Calculated properties

YScZn3 (C2/m, no. 12); r2SCAN meta-GGA; nearest neighbours (Zn–Zn) 2.59 Å; nearest neighbours (Sc–Zn) 2.79 Å; nearest neighbours (Y–Zn) 2.99 Å
Au3SiP7 (P21/m); r2SCAN meta-GGA; formation energy -0.13 eV/atom
CsPr(SeO4)2 (P-3, no. 147); r2SCAN meta-GGA; volume 20.3 Å³/atom
AcPaSi2O8 (I-4m2); HSE06 hybrid DFT; calculated band gap 4.28 eV
RhSi4P4 (P1, no. 1); r2SCAN meta-GGA; permittivity at 633 nm (ε1) 8.9; permittivity at 633 nm (ε2) 2.4
La2Pd3InSn4 (P-4m2, no. 115); r2SCAN meta-GGA; mean Bader charge (La) 1.56 e; mean Bader charge (Pd) -0.96 e; mean Bader charge (In) 0.09 e; mean Bader charge (Sn) -0.08 e
Th2Zn17 (R-3m, no. 166); r2SCAN meta-GGA (remark: metallic, and in good metals electrons carry most of the heat); bulk over shear modulus 1.51; longitudinal sound speed 4.71 km/s; transverse sound speed 2.79 km/s; mean sound speed 3.09 km/s; Debye temperature 366 K; minimum lattice thermal conductivity 0.90 W/(m K)
BaAu4Si2 (Cmmm, no. 65); r2SCAN meta-GGA; field gradient Vzz (Ba) -2.84 ×10²¹ V/m²; field gradient's asymmetry (Ba) 0.64; quadrupole coupling size (Ba) 16.2 MHz; highest NQR line (Ba) 8.64 MHz; field gradient Vzz (Si) 2.60 ×10²¹ V/m²; field gradient's asymmetry (Si) 0.12